DFT results

SrCa2V2O8 (C2/m) / DFT-PBEsol / mean electron effective mass 1.99 electron masses
ordered Zn<sub>0.5</sub>Cd<sub>0.5</sub>GeN<sub>2</sub> (Pc, no. 7) / vdW-DF-C09 / hole mass (harmonic mean over directions) 0.464 m_e
(11-20)-oriented ordered In<sub>0.5</sub>GaAl<sub>0.5</sub>O<sub>3</sub> surface (R-3, no. 148), d<sub>slab</sub> = 10.3 Å / HSE03 / electron affinity 4.65 eV
(010)-oriented double perovskite Sc<sub>2</sub>MnNiO<sub>6</sub> surface, d<sub>slab</sub> = 8.0 Å / PBEsol+U (remark: not the ground state) / ionization potential 5.98 eV
Cu1 F6 K1 Na1 Rb1 (F-43m, no. 216) / DFT-PBEsol / shear modulus (Hill average) 26.74 GPa / Young's modulus (Hill average) 67.38 GPa / highest zone-centre vibration of the computed cell 494.9 cm⁻¹ / largest spin moment on one atom 1.094 μB / energy of mixing from K2NaCuF6 and Rb2NaCuF6 in the Fm-3m structure 1.550 meV/atom / Poisson's ratio (Hill average) 0.260
(11-20)-oriented C1 Cd1 N2 surface (R-3m, no. 166), d<sub>slab</sub> = 5.3 Å / DFT (LDA) (remark: doubtful: it includes the strain energy of another functional's geometry) / surface energy 0.62 J/m²
Co4 Mn1 Ni4, slab cut parallel to the (100) plane, about 11 Å thick, orientation given in the ordered crystal's axes, with platinum in place of the outermost nickel / HSEsol / density of states within about 0.2 eV of the Fermi level 0.219 states/eV per atom / spin polarisation near the Fermi level -5.76 % / largest spin moment on one atom 3.979 μB
(100)-oriented ordered Hg<sub>0.4</sub>Zn<sub>0.6</sub>Se surface (Imm2, no. 44), d<sub>slab</sub> = 4.1 Å / HISS / calculated band gap 2.96 eV